Relaxed structures from a DFT study of the reaction Si* + WCl6(g) → [1 W in Si's place, with 2 Cl adsorbed]* + SiCl4(g) at a top Si atom (originally bonded to 4 O) on amorphous SiO2 with 1.4 free OH per nm²

They can include metastable forms and reference structures, such as a clean host or a free molecule. Learned potentials proposed many of the starting structures, and made any amorphous part.

A slab (Cl2H8O58Si28W), relaxed in r2SCAN+rVV10 with the first 34 atoms held:
97
Lattice="12.0481 0 0 -0.1842 12.0409 0 0 0 30" pbc="T T F"
H 6.495 8.504 6
H 1.397 2.37 6.221
H 5.891 4.253 6.189
H 11.44 11.547 6.235
O 0.269 11.591 6.618
O 0.771 2.226 6.933
O 8.161 3.645 7.092
H 10.633 4.226 7.212
Si 6.606 3.958 7.436
Si 6.571 8.685 7.449
Si 0.771 0.764 7.654
O 7.192 10.182 7.744
H 2.94 4.14 7.884
Si 9.444 3.98 8.027
O 5.941 2.668 8.148
O 7.549 7.546 8.092
O 5.076 8.57 8.086
O 2.237 0.405 8.21
O 6.488 5.182 8.481
O 9.145 0.083 8.704
O 11.695 0.874 8.784
O 9.067 5.368 8.81
O 3.884 10.753 8.875
O 9.703 2.679 8.951
Si 7.654 6.183 8.968
Si 7.948 10.878 9.001
Si 3.326 0.06 9.346
Si 10.2 1.178 9.301
Si 4.285 9.267 9.312
O 8.806 9.659 9.647
O 2.968 8.441 9.835
O 6.863 11.426 10.101
O 5.329 9.28 10.562
O 2.308 11.819 10.685
Si 3.055 4.289 9.368
O 3.12 5.884 9.523
O 4.473 1.136 9.64
Si 5.373 2.456 9.625
O 4.425 3.691 10.029
O 1.828 3.652 10.228
O 6.715 2.339 10.524
O 7.327 6.398 10.539
Si 2.856 7.034 10.6
O 10.389 1.085 10.882
O 1.395 6.785 11.262
Si 9.128 9.451 11.259
O 9.11 3.205 11.628
O 11.78 3.228 11.737
O 4.091 7.106 11.662
O 10.577 10.036 11.652
Si 7.068 11.535 11.699
Si 7.697 2.451 11.77
Si 1.35 3.361 11.762
O 8.973 7.921 11.755
Si 10.476 2.321 11.939
Si 5.01 8.425 11.945
Si 7.654 6.997 12.006
O 7.993 10.289 12.077
Si 1.996 0.304 12.151
O 8.153 0.857 12.17
O 2.013 1.945 12.236
O 0.294 11.857 12.439
O 6.42 7.916 12.528
O 5.76 11.798 12.604
O 1.702 4.666 12.701
Si 1.176 6.225 12.784
O 4.208 9.395 12.938
O 6.851 3.001 12.991
Si 11.276 10.739 12.953
O 7.839 5.829 13.116
O 2.818 11.69 13.246
O 10.357 1.649 13.37
O 11.735 6.304 13.439
O 1.949 7.408 13.624
O 0.145 9.582 13.652
Si 9.15 0.59 13.928
O 10.058 11.346 13.88
Si 3.585 10.458 13.98
Si 6.011 11.997 14.256
Si 1.265 8.676 14.404
O 7.605 11.664 14.4
Si 7.097 2.62 14.559
Si 7.874 5.455 14.702
O 9.771 7.614 14.687
O 5.96 1.478 14.832
O 8.531 1.91 14.813
O 2.483 9.642 14.874
O 4.832 11.053 14.862
O 9.506 5.107 14.954
O 7.098 4.105 15.206
H 9.775 4.221 15.244
W 11.076 6.647 15.23
O 0.388 7.881 15.548
O 7.315 6.62 15.646
H 7.75 7.475 15.576
Cl 0.161 4.568 15.746
Cl 10.473 6.691 17.449

A slab (Cl2H8O58Si28W), relaxed in r2SCAN+rVV10 with the first 34 atoms held:
97
Lattice="12.0481 0 0 -0.1842 12.0409 0 0 0 30" pbc="T T F"
H 6.495 8.504 6
H 1.397 2.37 6.221
H 5.891 4.253 6.189
H 11.44 11.547 6.235
O 0.269 11.591 6.618
O 0.771 2.226 6.933
O 8.161 3.645 7.092
H 10.633 4.226 7.212
Si 6.606 3.958 7.436
Si 6.571 8.685 7.449
Si 0.771 0.764 7.654
O 7.192 10.182 7.744
H 2.94 4.14 7.884
Si 9.444 3.98 8.027
O 5.941 2.668 8.148
O 7.549 7.546 8.092
O 5.076 8.57 8.086
O 2.237 0.405 8.21
O 6.488 5.182 8.481
O 9.145 0.083 8.704
O 11.695 0.874 8.784
O 9.067 5.368 8.81
O 3.884 10.753 8.875
O 9.703 2.679 8.951
Si 7.654 6.183 8.968
Si 7.948 10.878 9.001
Si 3.326 0.06 9.346
Si 10.2 1.178 9.301
Si 4.285 9.267 9.312
O 8.806 9.659 9.647
O 2.968 8.441 9.835
O 6.863 11.426 10.101
O 5.329 9.28 10.562
O 2.308 11.819 10.685
Si 2.933 4.304 9.366
Si 5.321 2.525 9.631
O 2.927 5.889 9.616
O 4.472 1.157 9.652
O 4.311 3.723 9.989
O 1.706 3.609 10.196
O 7.335 6.434 10.529
O 6.567 2.666 10.655
Si 2.81 7.079 10.679
O 10.527 1.137 10.87
Si 9.127 9.491 11.293
O 9.155 3.271 11.524
O 1.404 6.929 11.486
Si 7.739 2.503 11.728
O 4.079 7.142 11.701
Si 7.111 11.622 11.667
O 8.161 0.936 11.77
Si 1.365 3.368 11.777
O 8.975 7.954 11.795
O 10.552 10.077 11.818
Si 10.458 2.356 11.925
Si 5.035 8.445 11.948
O 11.797 3.255 11.962
Si 7.655 7.011 12.002
O 7.99 10.343 12.084
Si 2.054 0.31 12.165
O 2.026 1.946 12.225
O 6.434 7.932 12.531
O 1.874 4.677 12.638
O 0.396 11.785 12.561
O 5.846 11.933 12.635
Si 1.263 6.196 12.948
O 4.299 9.464 12.932
O 7.767 5.801 13.069
Si 11.367 10.692 13.102
O 7.236 2.867 13.192
O 2.969 11.795 13.221
O 10.203 1.628 13.33
O 11.865 5.895 13.625
O 0.17 9.482 13.788
O 1.882 7.364 13.932
Si 3.715 10.555 13.956
Si 9.372 0.552 14.236
O 10.297 11.37 14.183
Si 6.318 0.045 14.263
O 9.689 4.677 14.335
O 7.756 11.75 14.295
Si 8.204 5.326 14.558
Si 1.364 8.752 14.63
Si 7.413 2.58 14.775
O 2.612 9.767 14.835
O 4.967 11.128 14.858
O 6.207 1.495 15.018
W 11.344 4.909 15.199
O 8.805 1.795 15.26
O 7.372 4.107 15.32
O 8.181 6.644 15.479
H 10.296 2.71 15.679
O 11.17 3.143 15.783
Cl 1.528 4.699 15.78
H 8.726 6.662 16.271
O 10.803 5.944 16.427
Cl 0.663 8.366 16.485

A slab (Cl2H8O58Si28W), relaxed in r2SCAN+rVV10 with the first 34 atoms held:
97
Lattice="12.0481 0 0 -0.1842 12.0409 0 0 0 30" pbc="T T F"
H 6.495 8.504 6
H 1.397 2.37 6.221
H 5.891 4.253 6.189
H 11.44 11.547 6.235
O 0.269 11.591 6.618
O 0.771 2.226 6.933
O 8.161 3.645 7.092
H 10.633 4.226 7.212
Si 6.606 3.958 7.436
Si 6.571 8.685 7.449
Si 0.771 0.764 7.654
O 7.192 10.182 7.744
H 2.94 4.14 7.884
Si 9.444 3.98 8.027
O 5.941 2.668 8.148
O 7.549 7.546 8.092
O 5.076 8.57 8.086
O 2.237 0.405 8.21
O 6.488 5.182 8.481
O 9.145 0.083 8.704
O 11.695 0.874 8.784
O 9.067 5.368 8.81
O 3.884 10.753 8.875
O 9.703 2.679 8.951
Si 7.654 6.183 8.968
Si 7.948 10.878 9.001
Si 3.326 0.06 9.346
Si 10.2 1.178 9.301
Si 4.285 9.267 9.312
O 8.806 9.659 9.647
O 2.968 8.441 9.835
O 6.863 11.426 10.101
O 5.329 9.28 10.562
O 2.308 11.819 10.685
Si 2.99 4.281 9.37
O 3.038 5.878 9.546
Si 5.357 2.494 9.626
O 4.48 1.144 9.655
O 4.355 3.694 10.016
O 1.76 3.65 10.246
O 6.7 2.597 10.5
O 7.34 6.424 10.538
Si 2.86 7.045 10.614
O 10.421 1.078 10.886
Si 9.183 9.493 11.25
O 1.413 6.809 11.348
O 10.674 9.994 11.602
O 9.157 3.208 11.737
O 4.101 7.117 11.667
Si 7.14 11.593 11.689
Si 7.689 2.514 11.754
Si 1.334 3.301 11.783
O 9.007 7.958 11.768
O 8.077 0.954 11.942
O 11.781 3.152 11.874
Si 5.032 8.439 11.946
Si 10.454 2.223 12.04
Si 7.684 7.043 11.984
O 8.091 10.357 12.075
Si 2.054 0.282 12.171
O 2.067 1.924 12.249
O 6.444 7.938 12.53
O 0.375 11.807 12.479
O 1.728 4.614 12.74
O 5.873 11.725 12.688
Si 1.273 6.172 12.83
Si 11.343 10.678 12.937
O 6.84 3.065 12.986
O 4.242 9.381 12.97
O 7.899 5.896 13.112
O 2.911 11.698 13.258
O 10.43 1.523 13.464
O 0.262 9.46 13.546
O 11.815 6.153 13.587
O 2.018 7.307 13.742
O 10.182 11.188 13.91
Si 3.696 10.49 14.008
Si 6.162 12.008 14.309
Si 1.375 8.676 14.394
Si 9.471 0.554 14.496
Si 7.151 2.666 14.535
O 7.757 11.742 14.517
Si 7.874 5.497 14.679
O 6.044 1.496 14.839
O 8.603 2.088 14.827
O 9.55 5.168 14.945
O 9.822 7.804 14.915
O 2.567 9.644 14.889
O 4.942 11.06 14.905
H 9.726 4.221 15.103
O 7.098 4.177 15.189
W 11.089 6.728 15.194
H 7.607 7.589 15.426
O 0.416 7.891 15.544
O 7.381 6.681 15.642
Cl 10.302 0.485 16.403
Cl 11.203 5.808 17.252

A slab (Cl2H8O58Si28W), relaxed in r2SCAN+rVV10 with the first 34 atoms held:
97
Lattice="12.0481 0 0 -0.1842 12.0409 0 0 0 30" pbc="T T F"
H 6.495 8.504 6
H 1.397 2.37 6.221
H 5.891 4.253 6.189
H 11.44 11.547 6.235
O 0.269 11.591 6.618
O 0.771 2.226 6.933
O 8.161 3.645 7.092
H 10.633 4.226 7.212
Si 6.606 3.958 7.436
Si 6.571 8.685 7.449
Si 0.771 0.764 7.654
O 7.192 10.182 7.744
H 2.94 4.14 7.884
Si 9.444 3.98 8.027
O 5.941 2.668 8.148
O 7.549 7.546 8.092
O 5.076 8.57 8.086
O 2.237 0.405 8.21
O 6.488 5.182 8.481
O 9.145 0.083 8.704
O 11.695 0.874 8.784
O 9.067 5.368 8.81
O 3.884 10.753 8.875
O 9.703 2.679 8.951
Si 7.654 6.183 8.968
Si 7.948 10.878 9.001
Si 3.326 0.06 9.346
Si 10.2 1.178 9.301
Si 4.285 9.267 9.312
O 8.806 9.659 9.647
O 2.968 8.441 9.835
O 6.863 11.426 10.101
O 5.329 9.28 10.562
O 2.308 11.819 10.685
Si 3.053 4.289 9.368
O 3.116 5.884 9.524
O 4.473 1.137 9.64
Si 5.371 2.458 9.625
O 4.423 3.691 10.029
O 1.826 3.651 10.228
O 6.712 2.346 10.526
O 7.328 6.398 10.539
Si 2.856 7.035 10.601
O 10.39 1.085 10.882
O 1.396 6.787 11.264
Si 9.128 9.452 11.26
O 9.111 3.205 11.627
O 11.78 3.228 11.741
O 4.091 7.106 11.661
O 10.577 10.037 11.655
Si 7.069 11.537 11.698
Si 7.697 2.451 11.77
Si 1.35 3.361 11.763
O 8.973 7.922 11.756
Si 10.476 2.32 11.939
Si 5.011 8.424 11.945
Si 7.655 6.997 12.007
O 7.994 10.29 12.077
Si 1.998 0.304 12.151
O 8.152 0.858 12.164
O 2.014 1.945 12.237
O 0.295 11.857 12.441
O 6.42 7.916 12.528
O 5.761 11.798 12.605
O 1.704 4.666 12.701
Si 1.178 6.225 12.786
O 4.21 9.395 12.939
O 6.857 3 12.995
Si 11.278 10.738 12.955
O 7.84 5.829 13.117
O 2.821 11.69 13.246
O 10.357 1.646 13.37
O 11.737 6.304 13.442
O 1.952 7.406 13.628
O 0.149 9.581 13.652
Si 9.155 0.587 13.936
O 10.064 11.345 13.887
Si 3.587 10.458 13.98
Si 6.013 11.997 14.257
Si 1.268 8.676 14.405
O 7.608 11.663 14.399
Si 7.103 2.619 14.563
Si 7.878 5.454 14.703
O 9.773 7.616 14.69
O 5.965 1.477 14.834
O 8.536 1.907 14.821
O 2.486 9.643 14.875
O 4.835 11.054 14.863
O 9.51 5.107 14.953
O 7.103 4.104 15.209
H 9.78 4.221 15.243
W 11.079 6.648 15.232
O 7.32 6.619 15.649
H 7.758 7.473 15.58
O 0.39 7.882 15.55
Cl 0.165 4.569 15.748
Cl 10.473 6.69 17.45

A slab (Cl2H8O58Si28W), relaxed in r2SCAN+rVV10 with the first 34 atoms held:
97
Lattice="12.0481 0 0 -0.1842 12.0409 0 0 0 30" pbc="T T F"
H 6.495 8.504 6
H 1.397 2.37 6.221
H 5.891 4.253 6.189
H 11.44 11.547 6.235
O 0.269 11.591 6.618
O 0.771 2.226 6.933
O 8.161 3.645 7.092
H 10.633 4.226 7.212
Si 6.606 3.958 7.436
Si 6.571 8.685 7.449
Si 0.771 0.764 7.654
O 7.192 10.182 7.744
H 2.94 4.14 7.884
Si 9.444 3.98 8.027
O 5.941 2.668 8.148
O 7.549 7.546 8.092
O 5.076 8.57 8.086
O 2.237 0.405 8.21
O 6.488 5.182 8.481
O 9.145 0.083 8.704
O 11.695 0.874 8.784
O 9.067 5.368 8.81
O 3.884 10.753 8.875
O 9.703 2.679 8.951
Si 7.654 6.183 8.968
Si 7.948 10.878 9.001
Si 3.326 0.06 9.346
Si 10.2 1.178 9.301
Si 4.285 9.267 9.312
O 8.806 9.659 9.647
O 2.968 8.441 9.835
O 6.863 11.426 10.101
O 5.329 9.28 10.562
O 2.308 11.819 10.685
Si 3.058 4.291 9.365
O 3.156 5.884 9.516
O 4.475 1.133 9.636
Si 5.371 2.455 9.626
O 4.417 3.683 10.032
O 1.82 3.667 10.223
O 6.698 2.355 10.543
O 7.345 6.378 10.55
Si 2.886 7.032 10.594
O 10.379 1.069 10.88
O 1.424 6.793 11.23
Si 9.115 9.462 11.259
O 9.107 3.211 11.6
O 10.557 10.06 11.646
O 11.752 3.229 11.705
Si 1.325 3.351 11.745
O 4.097 7.11 11.676
O 8.981 7.926 11.738
Si 7.053 11.546 11.703
Si 7.69 2.466 11.782
Si 10.455 2.308 11.927
Si 7.678 6.988 12.016
Si 5.024 8.425 11.952
Si 1.974 0.294 12.145
O 7.971 10.289 12.076
O 8.139 0.869 12.169
O 1.991 1.941 12.226
O 0.265 11.872 12.422
O 6.432 7.899 12.527
O 5.735 11.826 12.593
O 1.621 4.659 12.697
H 10.884 5.653 12.654
Si 1.052 6.207 12.701
Si 11.247 10.76 12.95
O 6.892 3.04 13.02
O 11.504 6.276 13.044
O 4.223 9.386 12.955
O 7.953 5.86 13.151
O 2.77 11.658 13.248
O 10.333 1.664 13.364
O 1.674 7.317 13.709
O 0.105 9.61 13.656
Si 9.128 0.596 13.94
O 10.039 11.372 13.877
Si 3.545 10.431 13.986
Si 5.979 12.032 14.252
O 7.569 11.661 14.38
Si 1.13 8.661 14.472
Si 7.154 2.658 14.59
O 5.978 1.523 14.83
Si 7.855 5.592 14.781
O 2.441 9.57 14.845
O 4.784 11.089 14.85
O 8.542 1.877 14.856
Cl 9.479 8.55 15.006
O 7.237 4.141 15.23
O 9.406 5.703 15.314
O 6.882 6.659 15.496
H 7.151 7.582 15.457
O 0.226 8.03 15.686
Cl 0.192 5.04 15.887
W 10.807 6.832 15.897
O 10.484 7.006 17.53

A slab (Cl2H8O58Si28W), relaxed in r2SCAN+rVV10 with the first 34 atoms held:
97
Lattice="12.0481 0 0 -0.1842 12.0409 0 0 0 30" pbc="T T F"
H 6.495 8.504 6
H 1.397 2.37 6.221
H 5.891 4.253 6.189
H 11.44 11.547 6.235
O 0.269 11.591 6.618
O 0.771 2.226 6.933
O 8.161 3.645 7.092
H 10.633 4.226 7.212
Si 6.606 3.958 7.436
Si 6.571 8.685 7.449
Si 0.771 0.764 7.654
O 7.192 10.182 7.744
H 2.94 4.14 7.884
Si 9.444 3.98 8.027
O 5.941 2.668 8.148
O 7.549 7.546 8.092
O 5.076 8.57 8.086
O 2.237 0.405 8.21
O 6.488 5.182 8.481
O 9.145 0.083 8.704
O 11.695 0.874 8.784
O 9.067 5.368 8.81
O 3.884 10.753 8.875
O 9.703 2.679 8.951
Si 7.654 6.183 8.968
Si 7.948 10.878 9.001
Si 3.326 0.06 9.346
Si 10.2 1.178 9.301
Si 4.285 9.267 9.312
O 8.806 9.659 9.647
O 2.968 8.441 9.835
O 6.863 11.426 10.101
O 5.329 9.28 10.562
O 2.308 11.819 10.685
Si 3.08 4.289 9.361
O 3.196 5.884 9.489
O 4.474 1.133 9.636
Si 5.379 2.448 9.626
O 4.434 3.681 10.036
O 1.847 3.676 10.231
O 6.707 2.335 10.538
O 7.344 6.375 10.555
Si 2.926 7.021 10.574
O 10.354 1.056 10.882
O 1.474 6.767 11.218
Si 9.103 9.467 11.26
O 9.107 3.208 11.592
O 10.548 10.059 11.643
O 11.783 3.16 11.671
Si 1.341 3.323 11.739
O 4.125 7.096 11.663
O 8.955 7.94 11.746
Si 7.043 11.55 11.704
Si 7.69 2.474 11.782
Si 10.454 2.304 11.922
Si 7.667 6.985 12.027
Si 5.028 8.426 11.951
Si 1.97 0.282 12.147
O 7.966 10.3 12.079
O 8.128 0.873 12.191
O 2.02 1.926 12.232
O 0.256 11.871 12.423
O 6.431 7.912 12.536
O 5.718 11.82 12.585
O 1.627 4.625 12.717
Si 1.064 6.167 12.661
Cl 11.08 6.112 12.752
O 4.201 9.368 12.949
Si 11.225 10.767 12.947
O 6.876 3.056 13.006
O 7.922 5.878 13.186
O 2.749 11.632 13.254
O 10.32 1.681 13.37
O 1.568 7.275 13.726
O 0.062 9.607 13.667
Si 9.097 0.61 13.923
O 10.013 11.387 13.861
Si 3.522 10.404 13.987
Si 5.954 12.027 14.246
O 7.545 11.667 14.386
Si 1.073 8.647 14.487
Si 7.117 2.668 14.578
O 5.946 1.524 14.808
O 8.51 1.892 14.842
Si 7.777 5.617 14.816
O 2.413 9.529 14.83
O 4.763 11.073 14.843
Cl 9.359 8.624 15.106
O 7.179 4.144 15.234
O 9.281 5.769 15.446
H 11.483 4.571 15.548
O 6.734 6.657 15.474
H 6.988 7.584 15.459
O 0.167 8.06 15.72
O 11.858 5.434 15.75
W 10.709 6.919 15.982
O 10.466 7.058 17.639

A slab (Cl2H8O58Si28W), relaxed in r2SCAN+rVV10 with the first 34 atoms held:
97
Lattice="12.0481 0 0 -0.1842 12.0409 0 0 0 30" pbc="T T F"
H 6.495 8.504 6
H 1.397 2.37 6.221
H 5.891 4.253 6.189
H 11.44 11.547 6.235
O 0.269 11.591 6.618
O 0.771 2.226 6.933
O 8.161 3.645 7.092
H 10.633 4.226 7.212
Si 6.606 3.958 7.436
Si 6.571 8.685 7.449
Si 0.771 0.764 7.654
O 7.192 10.182 7.744
H 2.94 4.14 7.884
Si 9.444 3.98 8.027
O 5.941 2.668 8.148
O 7.549 7.546 8.092
O 5.076 8.57 8.086
O 2.237 0.405 8.21
O 6.488 5.182 8.481
O 9.145 0.083 8.704
O 11.695 0.874 8.784
O 9.067 5.368 8.81
O 3.884 10.753 8.875
O 9.703 2.679 8.951
Si 7.654 6.183 8.968
Si 7.948 10.878 9.001
Si 3.326 0.06 9.346
Si 10.2 1.178 9.301
Si 4.285 9.267 9.312
O 8.806 9.659 9.647
O 2.968 8.441 9.835
O 6.863 11.426 10.101
O 5.329 9.28 10.562
O 2.308 11.819 10.685
Si 2.969 4.289 9.384
Si 5.348 2.503 9.623
O 2.957 5.88 9.625
O 4.473 1.152 9.655
O 4.351 3.711 10.007
O 1.751 3.625 10.251
O 6.697 2.598 10.49
O 7.343 6.421 10.538
Si 2.842 7.074 10.676
O 10.434 1.085 10.878
Si 9.185 9.497 11.257
O 1.44 6.915 11.505
O 10.664 10.005 11.643
Si 7.682 2.525 11.746
O 9.152 3.225 11.725
O 4.11 7.133 11.698
Si 7.141 11.602 11.686
Si 1.336 3.318 11.801
O 9.01 7.958 11.772
O 8.082 0.965 11.933
O 11.774 3.184 11.893
Si 5.055 8.446 11.947
Si 10.452 2.241 12.009
Si 7.697 7.031 11.983
O 8.086 10.363 12.077
Si 2.055 0.277 12.177
O 2.029 1.921 12.261
O 6.463 7.932 12.538
O 0.403 11.75 12.539
O 1.764 4.634 12.742
O 5.886 11.75 12.692
Si 1.198 6.172 12.928
O 6.822 3.086 12.964
O 4.309 9.416 12.959
Si 11.332 10.652 13.004
O 7.898 5.876 13.113
O 2.975 11.752 13.226
O 10.409 1.491 13.403
O 11.675 5.847 13.43
O 0.161 9.421 13.67
Si 3.721 10.52 13.975
O 10.155 11.195 13.955
O 1.687 7.245 14.056
Si 6.158 12.026 14.317
Si 9.435 0.57 14.432
Si 7.121 2.692 14.516
Si 1.283 8.756 14.624
O 7.755 11.745 14.55
Si 7.663 5.577 14.698
O 6.03 1.512 14.831
O 8.572 2.089 14.759
O 2.596 9.685 14.796
O 4.956 11.071 14.906
W 11 5.095 14.981
H 6.839 7.63 15.022
O 11.355 3.349 15.09
O 7.002 4.186 15.184
O 9.253 5.489 15.242
O 6.9 6.771 15.447
H 11.09 2.462 15.507
Cl 10.472 0.764 16.298
O 11.827 5.768 16.28
Cl 0.514 8.61 16.488
